DFT results

We ran r²SCAN on orthorhombic Hf2Zn2In in Cmmm and found that its Zn quadrupolar coupling magnitude is 8.16 MHz, its highest ν_NQR(Zn) is 2.19 MHz, its zz component of the In electric-field-gradient tensor in its principal axis system is 9.99 ×10²¹ V/m², its (Vxx − Vyy)/Vzz at the In site is 0.82, its In quadrupolar coupling magnitude is 186 MHz and its highest ν_NQR(In) is 29.3 MHz.
We ran r2SCAN+U on monoclinic Ac3MnGa2O9 in C2/m and found that its Ga quadrupolar coupling magnitude is 11.4 MHz and its highest ν_NQR(Ga) is 5.68 MHz.
When rhombohedral LaSc2 in R-3m is calculated with r²SCAN, the Sc quadrupolar coupling magnitude is 9.38 MHz and the highest ν_NQR(Sc) is 2.01 MHz.
When orthorhombic RbLuCuS3 in Cmcm is calculated with r²SCAN, the Lu quadrupolar coupling magnitude is 715 MHz, the highest ν_NQR(Lu) is 151 MHz, the zz component of the Cu electric-field-gradient tensor in its principal axis system is 4.32 ×10²¹ V/m², the (Vxx − Vyy)/Vzz at the Cu site is 0.82, the Cu quadrupolar coupling magnitude is 23.0 MHz and the highest ν_NQR(Cu) is 12.7 MHz.
We ran r²SCAN on monoclinic Sc8MgZr2 in C2/m and found that its Zr quadrupolar coupling magnitude is 10.0 MHz and its highest ν_NQR(Zr) is 2.66 MHz.
When rhombohedral Rb3U3GeSe8 in R-3m is calculated with r2SCAN+rVV10, the Ge quadrupolar coupling magnitude is 10.8 MHz and the highest ν_NQR(Ge) is 1.80 MHz.
We ran r²SCAN on tetragonal NiAuZn2 in P4/mmm and found that its Zn quadrupolar coupling magnitude is 0.394 MHz and its highest ν_NQR(Zn) is 0.118 MHz.
We ran r2SCAN+U+rVV10 on tetragonal Rb2WI2Br4 in I4/mmm and found that its Br quadrupolar coupling magnitude is 196 MHz and its highest ν_NQR(Br) is 101 MHz.
When monoclinic NbOBr2Cl in C2 is calculated with r2SCAN+rVV10, the O quadrupolar coupling magnitude is 1.01 MHz, the highest ν_NQR(O) is 0.290 MHz, the zz component of the Cl electric-field-gradient tensor in its principal axis system is 7.45 ×10²¹ V/m², the (Vxx − Vyy)/Vzz at the Cl site is 0.86, the Cl quadrupolar coupling magnitude is 14.7 MHz and the highest ν_NQR(Cl) is 8.23 MHz.
We ran r²SCAN on orthorhombic SrAu2ZnGe in Imm2 and found that its Zn quadrupolar coupling magnitude is 3.96 MHz, its highest ν_NQR(Zn) is 1.14 MHz, its zz component of the Ge electric-field-gradient tensor in its principal axis system is 4.77 ×10²¹ V/m², its (Vxx − Vyy)/Vzz at the Ge site is 0.36, its Ge quadrupolar coupling magnitude is 22.6 MHz and its highest ν_NQR(Ge) is 3.73 MHz.
When Ge4Te2SeS in Fmm2 is calculated with r2SCAN+rVV10, the S quadrupolar coupling magnitude is 8.14 MHz and the highest ν_NQR(S) is 4.13 MHz.
We ran r²SCAN on trigonal Rb2CrAgH6 in P-3m1 and found that its H quadrupolar coupling magnitude is 0.038 MHz and its highest ν_NQR(H) is 0.030 MHz.
We ran r2SCAN+rVV10 on CsLiYBr5 in C2/c and found that its Li quadrupolar coupling magnitude is 0.033 MHz, its highest ν_NQR(Li) is 0.018 MHz, its zz component of the Y electric-field-gradient tensor in its principal axis system is 2.01 ×10²¹ V/m² and its (Vxx − Vyy)/Vzz at the Y site is 0.94.
When tetragonal CsLi2Ca2Br7 in I4/mmm is calculated with r2SCAN+rVV10, the Li quadrupolar coupling magnitude is 0.025 MHz, the highest ν_NQR(Li) is 0.012 MHz, the zz component of the Ca electric-field-gradient tensor in its principal axis system is -0.48 ×10²¹ V/m², the (Vxx − Vyy)/Vzz at the Ca site is 0.00, the Ca quadrupolar coupling magnitude is 0.477 MHz and the highest ν_NQR(Ca) is 0.102 MHz.
We ran r²SCAN on trigonal Ba2NiSn6 in P-3m1 and found that its Ni quadrupolar coupling magnitude is 9.09 MHz, its highest ν_NQR(Ni) is 4.54 MHz, its zz component of the Sn electric-field-gradient tensor in its principal axis system is -8.86 ×10²¹ V/m² and its (Vxx − Vyy)/Vzz at the Sn site is 0.22.
We ran r²SCAN on orthorhombic Ti3CrCo2 in Cmmm and found that its Co quadrupolar coupling magnitude is 13.8 MHz and its highest ν_NQR(Co) is 2.96 MHz.